DFT results

According to r2SCAN, Sc5Mg4Pt4 in I4/m has an average Bader charge of Sc of 1.47 e, an average Bader charge of Mg of 1.43 e and an average Bader charge of Pt of -3.27 e.
At the r2SCAN level, YRhGa2 in Cmcm shows an average Bader charge of Y of 1.69 e, an average Bader charge of Rh of -1.30 e and an average Bader charge of Ga of -0.20 e.